Simulation summary

Si(100)-(2×1):OH,H (1 OH + 1 H per dimer, all OH on one side of the row), reaction O-H* + SiH3(NiPr2) → O-SiH3* + HNiPr2 (first ligand exchange), A_cell = 1.18 nm²
functional: transition-state theory on HSE06-D3(BJ)//r²SCAN+rVV10 with a CCSD(T) cluster correction
remark: r2SCAN+rVV10 missed its lab check on barriers
log10 of the rate constant (s⁻¹) for reaction from the adsorbed state at 100 °C: 6.3
log10 of the rate constant (s⁻¹) for reaction from the adsorbed state at 200 °C: 7.6
log10 of the rate constant (s⁻¹) for reaction from the adsorbed state at 300 °C: 8.4
log10 of the rate constant (s⁻¹) for reaction from the adsorbed state at 400 °C: 8.9